Q: What does MACE-MPA-0 (machine-learned potential) give for orthorhombic Au₅AgTi₄ in Cmmm?
A: The formation energy from the elements is -0.30 eV atom⁻¹.

Q: What does r²SCAN give for the (110) surface of SnGe3 in I-42d (6.3 Å film, hydrogen-capped)?
A: The distance between the slab's top and bottom atomic planes, not counting H is 4.262 Å and the shortest distance between non-H atoms is 2.433 Å.

Q: What does GGA-PBEsol give for the tetragonal NiTa₈(110) surface in I4/mmm (film 13.5 angstroms in thickness)?
A: The density of states N(E) averaged over approximately EF ± 0.2 eV is 1.077 states/eV per atom.

Task: estimate the PBEsol+DMFT result for Fe3Si in P63/mmc.
Answer: largest lasting magnetic moment of any d shell in the paramagnetic regime 0.973 μ_B, maximum instantaneous local moment of a d shell 1.955 μ_B and mass enhancement factor 2.455

Task: estimate the vdW-DF2 result for the tetragonal NiRb₂Cl₅(100) surface in I4mm (film 14.1 angstroms in thickness).
Answer: maximum local spin moment 0.662 μ_B

Task: estimate the LDA result for Sn substituting for In in In4PAs2Sb in I-42m (1 in 16).
Answer: calculated HOMO-LUMO energy gap ΔEHL 0.000 eV

Task: estimate the GAM result for a W dopant on a Ta site (W_{Ta}) in cubic FeTa₃ in Pm3̄n (site fraction 1/24).
Answer: density of states N(E) averaged over approximately EF ± 0.4 eV 0.771 states/eV per atom

Q: What does MS2 give for the (001) surface of Na3NbSe4 in I-43m (18.4 Å film) (remark: doubtful: it includes the strain energy of another functional's geometry)?
A: The specific surface energy is 0.22 J/m^2.